First-principles data

compound & space group & functional & remark & result \\
\hline
intermetallic AuInPd$_{2}$ & P4/mmm & PET-OMat-S (machine-learned potential) & - & single-crystal elastic constant C11 129.8 GPa; single-crystal elastic constant C12 141.1 GPa; single-crystal elastic constant C13 113.5 GPa; single-crystal elastic constant C33 184.0 GPa; single-crystal elastic constant C44 50.10 GPa \\
Al$_{2}$NiSi (aluminum nickel silicide) & P6$_{3}$/mmc & GGA-PBEsol & doubtful: the cell is unstable against strain in DFT & single-crystal elastic constant C11 117.4 GPa; single-crystal elastic constant C12 173.9 GPa; single-crystal elastic constant C13 71.08 GPa; single-crystal elastic constant C33 204.6 GPa; single-crystal elastic constant C44 30.26 GPa \\
AsAu$_{2}$Ni$_{2}$P & P4mm & PET-OMat-S (machine-learned potential) & doubtful: the cell is unstable against strain in DFT & single-crystal elastic constant C11 137.7 GPa; single-crystal elastic constant C12 87.02 GPa; single-crystal elastic constant C13 107.8 GPa; single-crystal elastic constant C33 205.3 GPa; single-crystal elastic constant C44 -42.63 GPa \\
Ge$_{7}$Si$_{3}$Sn$_{2}$ & P3m1 & GGA-PBEsol & doubtful: two programs disagree under PBEsol & single-crystal elastic constant C11 128.4 GPa; Poisson's ratio (Voigt–Reuss–Hill average) 0.226; empirical Vickers hardness estimate 6.568 GPa \\
CuAlGe & F-43m & PET-OMAD-S (machine-learned potential) & - & single-crystal elastic constant C11 84.78 GPa; single-crystal elastic constant C12 99.48 GPa; single-crystal elastic constant C44 -8.12 GPa \\
Mn$_{2}$AlSi (manganese aluminum silicide) & P4/mmm & r2SCAN meta-GGA & doubtful: the run may have ended in a false, metastable or unconverged electronic or spin state & single-crystal elastic constant C11 -88.01 GPa; single-crystal elastic constant C12 -37.31 GPa; single-crystal elastic constant C13 -45.56 GPa; single-crystal elastic constant C33 193.7 GPa \\
PbZn3S4 & P-43m & MACE-MPA-0 (machine-learned potential) & - & single-crystal elastic constant C11 64.81 GPa; single-crystal elastic constant C12 40.24 GPa; single-crystal elastic constant C44 -6.57 GPa \\
SrSnN2 & I-42d & GGA-PBEsol & doubtful: the cell is unstable against strain in DFT & single-crystal elastic constant C11 225.9 GPa; single-crystal elastic constant C12 65.78 GPa; single-crystal elastic constant C13 67.84 GPa; single-crystal elastic constant C33 75.04 GPa; single-crystal elastic constant C44 48.83 GPa \\
TiNb$_{3}$C$_{3}$ (titanium niobium carbide) & R3m & GGA-PBEsol & doubtful: the cell is unstable against strain in DFT & single-crystal elastic constant C11 430.5 GPa; single-crystal elastic constant C12 154.2 GPa; single-crystal elastic constant C13 134.6 GPa; single-crystal elastic constant C33 415.2 GPa; single-crystal elastic constant C44 -105.3 GPa \\
intermetallic Ta$_{3}$Ni & P4/mmm & GGA-PBEsol & doubtful: the cell is unstable against strain in DFT & single-crystal elastic constant C11 269.0 GPa; single-crystal elastic constant C12 183.8 GPa; single-crystal elastic constant C13 179.0 GPa; single-crystal elastic constant C33 312.8 GPa; single-crystal elastic constant C44 55.67 GPa \\
CaCd$_{5}$P$_{4}$ (calcium cadmium phosphide) & P-3m1 & PET-OMat-S (machine-learned potential) & - & single-crystal elastic constant C11 84.44 GPa; single-crystal elastic constant C12 64.66 GPa; single-crystal elastic constant C13 34.31 GPa; single-crystal elastic constant C33 83.31 GPa; single-crystal elastic constant C44 -13.29 GPa \\
intermetallic MgCd$_{2}$Sn & P4/mmm & SevenNet-l3i5 (machine-learned potential) & - & single-crystal elastic constant C11 56.11 GPa; single-crystal elastic constant C12 39.59 GPa; single-crystal elastic constant C13 38.62 GPa; single-crystal elastic constant C33 51.37 GPa; single-crystal elastic constant C44 0.06 GPa \\
intermetallic LaHf$_{2}$In$_{3}$ & P4/mmm & GGA-PBEsol & doubtful: the cell is unstable against strain in DFT & single-crystal elastic constant C11 53.96 GPa; single-crystal elastic constant C12 115.9 GPa; single-crystal elastic constant C13 69.34 GPa; single-crystal elastic constant C33 106.5 GPa; single-crystal elastic constant C44 46.67 GPa \\
YTiNb$_{2}$Ge$_{2}$ (yttrium titanium niobium germanide) & P4mm & GGA-PBEsol & doubtful: the cell is unstable against strain in DFT & single-crystal elastic constant C11 143.6 GPa; single-crystal elastic constant C12 160.2 GPa; single-crystal elastic constant C13 70.23 GPa; single-crystal elastic constant C33 222.8 GPa; single-crystal elastic constant C44 64.37 GPa \\
intermetallic PtIrAl$_{2}$ & Fm-3m & GAM & doubtful: the cell is unstable against strain in DFT & single-crystal elastic constant C11 165.1 GPa; single-crystal elastic constant C12 212.1 GPa; single-crystal elastic constant C44 134.3 GPa \\
intermetallic NbIrNiAl & F-43m & PET-OMat-S (machine-learned potential) & - & single-crystal elastic constant C11 185.4 GPa; single-crystal elastic constant C12 208.4 GPa; single-crystal elastic constant C44 -86.81 GPa \\